At the GAM level, the (101) surface of Ti4Pd4Au3 (I4/mmm) (9.9 Å film) shows an average DOS within approximately ±0.2 eV of the Fermi level of 1.306 states/eV per atom.
According to PBEsol, L12 CrNi$_3$ has a stiffness matrix element C44 of 159.6 GPa, a maximum atom-resolved spin moment of 2.019 μB, a ν$_{VRH}$ of 0.280, a longitudinal wave velocity of the polycrystalline aggregate of 6.591 km s⁻¹, an aggregate shear-wave velocity V$_S$ of 3.644 km s⁻¹ and a θ$_D$^el of 548.9 K.
According to PBEsol, C$_{\mathrm{N}}$ in NNp$_2$Sb (R-3m, No. 166) (25% C-doped) has an average DOS within approximately ±0.4 eV of the Fermi level of 2.407 states/eV per atom, a spin polarization near the Fermi level of 69.99 %, a net magnetic moment of the simulation cell (spin only) of 28.63 μB and a maximum atom-resolved spin moment of 2.864 μB.
According to r²SCAN+SOC, Pd$_{\mathrm{Ru}}$ (8-fold site) in Ru$_5$Si$_4$W (P4/mmm, No. 123) (20% Pd-doped) (remark: doubtful) has an average DOS within approximately ±0.4 eV of the Fermi level of 0.343 states/eV per atom.
According to PET-OMat-S (machine-learned potential), FeHfNi$_4$ (R3m, No. 160) has a bulk modulus K of 177 GPa.
According to r2SCAN, Ni substituting for Pt (site 3 of 5) in CoPt5 (Amm2) (1 in 30) has an average DOS within approximately ±0.4 eV of the Fermi level of 1.024 states/eV per atom, a spin polarization near the Fermi level of -27.05 %, a net magnetic moment of the simulation cell (spin only) of 23.25 μB and a maximum atom-resolved spin moment of 2.283 μB.
According to evGW0@r²SCAN, breyite (calcium metasilicate) has a calculated maximum bandgap in the neighbourhood of the Fermi energy of 7.682 eV and a calculated HOMO-LUMO energy gap ΔE$_{HL}$ of 7.682 eV.
At the PBEsol level, a neutral O interstitial in Y5InGa2 (I4/mcm) (32-atom cell) (remark: doubtful: it relaxed to a cell whose proportions differ from the given one's by over 8%) shows an average DOS within approximately ±0.4 eV of the Fermi level of 0.941 states/eV per atom.